Simulation summary

Task: estimate the DD-PBE0 on HSE06 geometries result for Se on Si's site next to a vacancy of Si in diamond cubic Si (Fd-3m) (charge -1, spin 1/2, about Cs symmetry, nucleus: Si with 4 Si at 2.36 to 2.38 Å, 6.22 Å from the atom with the most spin, mean of 2 alike) (remark: sensitive to the k-mesh; rough, as it's sensitive to the k-mesh; the isotropic part lacks core polarization).
Answer: isotropic ²⁹Si hyperfine coupling a -13.8 MHz and axial ²⁹Si hyperfine coupling b (A∥ = a + 2b) -1.85 MHz

Task: estimate the r2SCAN on HSE06 geometries result for copper incorporated on the silicon sublattice (CuSi) in quartz (silicon dioxide) (P3221) (charge 0, spin 3/2, about C2 symmetry, nucleus: Si with 4 O at 1.61 Å, 5.84 Å from the atom with the most spin, mean of 2 alike) (remark: the isotropic part lacks core polarization).
Answer: isotropic ²⁹Si hyperfine coupling a -0.57 MHz and axial ²⁹Si hyperfine coupling b (A∥ = a + 2b) -0.17 MHz

Q: What does HSE06 give for P on Ge's site next to a vacancy of Si in zinc-blende SiGe (F-43m) (an ordered alloy, charge 0, spin 1/2, about Cs symmetry, nucleus: Si with 4 Ge at 2.40 Å, 6.08 Å from the atom with the most spin) (remark: the isotropic part lacks core polarization)?
A: The isotropic ²⁹Si hyperfine coupling a is -11.8 MHz and the axial ²⁹Si hyperfine coupling b (A∥ = a + 2b) is -2.09 MHz.

Q: What does PBEsol on HSE06 geometries give for zinc incorporated on the silicon sublattice (ZnSi) in 4H-carborundum (4H polytype, charge 0, spin 1, on the hexagonal site of Si, about Cs symmetry, nucleus: Si with 4 C at 1.87 to 1.90 Å, 3.71 Å from the atom with the most spin, mean of 2 alike) (remark: rough, as it's sensitive to the k-mesh; the isotropic part lacks core polarization)?
A: The isotropic ²⁹Si hyperfine coupling a is 7.02 MHz and the axial ²⁹Si hyperfine coupling b (A∥ = a + 2b) is -1.05 MHz.

Q: What does DD-PBE0 on HSE06 geometries give for the vacancy–silicon complex (VN–SiN) in β-trisilicon tetranitride (P63/m) (charge -3, spin 1/2, on the N site with 3 Si at a mean 1.74 Å and the N site with 3 Si at a mean 1.74 Å, about C1 symmetry, nucleus: Si with 3 N at 1.75 to 1.80 Å and 1 Si at 2.18 Å, 5.21 Å from the atom with the most spin) (remark: the isotropic part lacks core polarization)?
A: The isotropic ²⁹Si hyperfine coupling a is -48.3 MHz and the axial ²⁹Si hyperfine coupling b (A∥ = a + 2b) is -2.90 MHz.